First-principles data

| crystal | case | method | remark | result |
|---|---|---|---|---|
| pair of neutral Ne and Rb atoms in vacuum | lowest state found, impact parameter b = 0, vs. Ecm | scalar-relativistic r²SCAN | not checked against measurements | closest-approach distance at 1 eV 2.136 angstrom; closest-approach distance at 3 eV 1.858 angstrom; closest-approach distance at 10 eV 1.541 angstrom; closest-approach distance at 30 eV 1.227 angstrom; closest-approach distance at 100 eV 0.906 angstrom; closest-approach distance at 300 eV 0.681 angstrom |
| an isolated pair of neutral Ni and Zn atoms | lowest electronic state found, head-on collision, by centre-of-mass energy | scalar-relativistic LDA | not checked against measurements | closest-approach distance at 1000 eV 0.537 angstrom; closest-approach distance at 3000 eV 0.3829 angstrom |
| pair of neutral P and Mn atoms in vacuum | lowest state found, impact parameter b = 0, vs. Ecm | scalar-relativistic ωB97M-V | not checked against measurements | closest-approach distance at 1 eV 1.704 angstrom; closest-approach distance at 3 eV 1.581 angstrom; closest-approach distance at 10 eV 1.384 angstrom; closest-approach distance at 30 eV 1.157 angstrom; closest-approach distance at 100 eV 0.899 angstrom; closest-approach distance at 300 eV 0.684 angstrom |
| pair of neutral H and W atoms in vacuum | lowest state found, impact parameter b = 0, vs. Ecm | scalar-relativistic Hartree-Fock | not checked against measurements; lacks spin-orbit coupling, which matters here | closest-approach distance at 1 eV 1.278 angstrom; closest-approach distance at 3 eV 1.179 angstrom; closest-approach distance at 10 eV 0.993 angstrom; closest-approach distance at 30 eV 0.776 angstrom; closest-approach distance at 100 eV 0.547 angstrom |
| pair of neutral Zr and Nb atoms in vacuum | lowest state found, impact parameter b = 0, vs. Ecm | scalar-relativistic LDA | not checked against measurements | closest-approach distance at 1 eV 1.642 angstrom; closest-approach distance at 3 eV 1.601 angstrom; closest-approach distance at 10 eV 1.502 angstrom; closest-approach distance at 30 eV 1.348 angstrom; closest-approach distance at 100 eV 1.125 angstrom; closest-approach distance at 300 eV 0.902 angstrom |
| pair of neutral Ne and Ta atoms in vacuum | lowest state found, impact parameter b = 0, vs. Ecm | scalar-relativistic ωB97M-V | not checked against measurements; lacks spin-orbit coupling, which matters here | closest-approach distance at 1 eV 2.044 angstrom; closest-approach distance at 3 eV 1.756 angstrom; closest-approach distance at 10 eV 1.470 angstrom; closest-approach distance at 30 eV 1.218 angstrom; closest-approach distance at 100 eV 0.940 angstrom; closest-approach distance at 300 eV 0.716 angstrom |
| an isolated pair of neutral Zr and Sn atoms | lowest electronic state found, head-on collision, by centre-of-mass energy | scalar-relativistic ωB97M-V | not checked against measurements | closest-approach distance at 1 eV 2.107 angstrom; closest-approach distance at 3 eV 1.991 angstrom; closest-approach distance at 10 eV 1.779 angstrom; closest-approach distance at 30 eV 1.520 angstrom; closest-approach distance at 100 eV 1.212 angstrom; closest-approach distance at 300 eV 0.943 angstrom |
| pair of neutral Ca atoms in vacuum | lowest state found, impact parameter b = 0, vs. Ecm | scalar-relativistic MP2 | not checked against measurements | closest-approach distance at 3000 eV 0.3124 angstrom |
| an isolated pair of neutral Ga and Ge atoms | lowest electronic state found, head-on collision, by centre-of-mass energy | scalar-relativistic PBE0 | not checked against measurements | closest-approach distance at 1000 eV 0.575 angstrom; closest-approach distance at 3000 eV 0.4002 angstrom |
| pair of neutral Zn and Sn atoms in vacuum | lowest state found, impact parameter b = 0, vs. Ecm | scalar-relativistic r²SCAN | not checked against measurements | closest-approach distance at 1000 eV 0.631 angstrom; closest-approach distance at 3000 eV 0.4553 angstrom |
| pair of neutral Al and Ta atoms in vacuum | lowest state found, impact parameter b = 0, vs. Ecm | scalar-relativistic ωB97M-V | not checked against measurements | closest-approach distance at 300 eV 0.778 angstrom; closest-approach distance at 1000 eV 0.550 angstrom; closest-approach distance at 3000 eV 0.3816 angstrom |
| pair of neutral Rb and Hf atoms in vacuum | lowest state found, impact parameter b = 0, vs. Ecm | scalar-relativistic r²SCAN | not checked against measurements; lacks spin-orbit coupling, which matters here | closest-approach distance at 1 eV 2.405 angstrom; closest-approach distance at 3 eV 2.128 angstrom; closest-approach distance at 10 eV 1.802 angstrom; closest-approach distance at 30 eV 1.506 angstrom; closest-approach distance at 100 eV 1.191 angstrom |
| pair of neutral Y and Pb atoms in vacuum | lowest state found, impact parameter b = 0, vs. Ecm | scalar-relativistic ωB97M-V | not checked against measurements; lacks spin-orbit coupling, which matters here | closest-approach distance at 1 eV 2.248 angstrom; closest-approach distance at 3 eV 2.098 angstrom; closest-approach distance at 10 eV 1.853 angstrom; closest-approach distance at 30 eV 1.581 angstrom; closest-approach distance at 100 eV 1.262 angstrom |
| an isolated pair of neutral B and Cs atoms | lowest electronic state found, head-on collision, by centre-of-mass energy | scalar-relativistic LDA | not checked against measurements | closest-approach distance at 1 eV 1.864 angstrom; closest-approach distance at 3 eV 1.704 angstrom; closest-approach distance at 10 eV 1.447 angstrom; closest-approach distance at 30 eV 1.189 angstrom; closest-approach distance at 100 eV 0.891 angstrom; closest-approach distance at 300 eV 0.635 angstrom |
| an isolated pair of neutral Se and Tl atoms | lowest electronic state found, head-on collision, by centre-of-mass energy | scalar-relativistic LDA | not checked against measurements; lacks spin-orbit coupling, which matters here | closest-approach distance at 1 eV 1.864 angstrom; closest-approach distance at 3 eV 1.794 angstrom; closest-approach distance at 10 eV 1.643 angstrom; closest-approach distance at 30 eV 1.438 angstrom; closest-approach distance at 100 eV 1.178 angstrom |
| an isolated pair of neutral Rh and Ba atoms | lowest electronic state found, head-on collision, by centre-of-mass energy | scalar-relativistic PBE0 | not checked against measurements | closest-approach distance at 1 eV 1.801 angstrom; closest-approach distance at 3 eV 1.740 angstrom; closest-approach distance at 10 eV 1.614 angstrom; closest-approach distance at 30 eV 1.437 angstrom; closest-approach distance at 100 eV 1.202 angstrom; closest-approach distance at 300 eV 0.975 angstrom |
| an isolated pair of neutral B and Pb atoms | lowest electronic state found, head-on collision, by centre-of-mass energy | scalar-relativistic r²SCAN | not checked against measurements | closest-approach distance at 300 eV 0.653 angstrom; closest-approach distance at 1000 eV 0.4385 angstrom; closest-approach distance at 3000 eV 0.2859 angstrom |
| pair of neutral Cs and Au atoms in vacuum | lowest state found, impact parameter b = 0, vs. Ecm | scalar-relativistic r²SCAN | not checked against measurements | closest-approach distance at 1000 eV 0.780 angstrom; closest-approach distance at 3000 eV 0.573 angstrom |
| pair of neutral S and Mo atoms in vacuum | lowest state found, impact parameter b = 0, vs. Ecm | scalar-relativistic MP2 | not checked against measurements; less sure, as one determinant describes the pair poorly | closest-approach distance at 1 eV 1.652 angstrom |
| an isolated pair of neutral Na and Ni atoms | lowest electronic state found, head-on collision, by centre-of-mass energy | scalar-relativistic CCSD(T) | not checked against measurements; less sure, as one determinant describes the pair poorly | closest-approach distance at 30 eV 1.090 angstrom |
| an isolated pair of neutral K and Cr atoms | lowest electronic state found, head-on collision, by centre-of-mass energy | scalar-relativistic Hartree-Fock | not checked against measurements | closest-approach distance at 1000 eV 0.4847 angstrom; closest-approach distance at 3000 eV 0.3234 angstrom |
| pair of neutral F and Re atoms in vacuum | lowest state found, impact parameter b = 0, vs. Ecm | scalar-relativistic r²SCAN | not checked against measurements | closest-approach distance at 300 eV 0.696 angstrom; closest-approach distance at 1000 eV 0.4975 angstrom; closest-approach distance at 3000 eV 0.3397 angstrom |
| pair of neutral Na and Ba atoms in vacuum | lowest state found, impact parameter b = 0, vs. Ecm | scalar-relativistic Hartree-Fock | not checked against measurements | closest-approach distance at 1000 eV 0.528 angstrom; closest-approach distance at 3000 eV 0.3524 angstrom |
| pair of neutral K and Tc atoms in vacuum | lowest state found, impact parameter b = 0, vs. Ecm | scalar-relativistic LDA | not checked against measurements | closest-approach distance at 1 eV 1.888 angstrom; closest-approach distance at 3 eV 1.736 angstrom; closest-approach distance at 10 eV 1.535 angstrom; closest-approach distance at 30 eV 1.305 angstrom; closest-approach distance at 100 eV 1.030 angstrom; closest-approach distance at 300 eV 0.802 angstrom |